Mg₂Pt₄CuSi₃ (P4̄m2); r²SCAN; abs. cross section per particle volume (small sphere in water, 400–700 nm): 21 μm²/μm³; abs. cross section per particle volume (small sphere in water, 700–1350 nm): 4.4 μm²/μm³
RbAgHgCl₅ (C2/c); r²SCAN+rVV10; average QTAIM charge of Rb: 0.89 e; average QTAIM charge of Ag: 0.82 e; average QTAIM charge of Hg: 0.90 e; average QTAIM charge of Cl: -0.52 e
MoSCl (F4̄3m); r²SCAN+SOC; VB spin splitting: 99 meV; energy separation of the spin-split conduction bands: 0.00 meV
Na₃Y₃MoO₈ (C2/m); r²SCAN+U; me*[010]: 1.5 mₑ; c-axis electron effective mass: 5.7 mₑ
NbRuAs (Pnma); r²SCAN; average QTAIM charge of Nb: 1.23 e; average QTAIM charge of Ru: -0.50 e; average QTAIM charge of As: -0.73 e
C₁₆H₁₈Cl₂N₂OZn (P1̄); r²SCAN+rVV10; theoretical smallest direct gap: 1.94 eV
Y6PdSb2 (P-62m); r²SCAN+rVV10; site-projected magnetic moment of Pd: 0.10 Bohr magnetons
CaZr₂N₃ (Immm); r²SCAN; interband ε2 at 0.5 eV: 9.6; interband ε2 at 0.75 eV: 6.3; interband ε2 at 1 eV: 6.0; interband ε2 at 1.25 eV: 6.2; interband ε2 at 1.5 eV: 6.4; interband ε2 at 2 eV: 3.4
Cs₂TiI₄Cl₂ (C2/m); r²SCAN+rVV10; mean atomic volume: 37 Å3/atom
KMn₅Br₁₂ (C2/m); HSE06; theoretical band gap in one spin channel: 4.76 eV
Cs₃TlCo₂Br₈ (P3̄m1); r²SCAN+U+rVV10; theoretical smallest direct gap: 2.96 eV; bandgap calculated with spin–orbit coupling (SOC): 2.86 eV
FrCaAsO₄ (P2₁/m); r²SCAN shifted to the HSE06 gap; absorption threshold for vertical transitions at α = 1 μm⁻¹: 5.92 eV; theoretical offset of the absorption onset above the band gap: 0.47 eV; absorption threshold for vertical transitions at α = 10 μm⁻¹: 6.72 eV; direct optical absorption coefficient α at λ = 589 nm: 0.00 per μm; ideal solar conversion efficiency of a 0.5 micron thick PV cell without phonon-assisted absorption: 0.0 %